Calculated properties

## CaNi3Si2 (P6/mmm)
DFT-HSE06 results
remark: doubtful: it includes the strain energy of another functional's geometry
formation enthalpy: -0.60 eV/atom

## GeO2S2Sr2 (C2/m)
MACE-MPA-0 (machine-learned potential) results
remark: without LO-TO splitting
top zone-centre optical mode: 638 cm⁻¹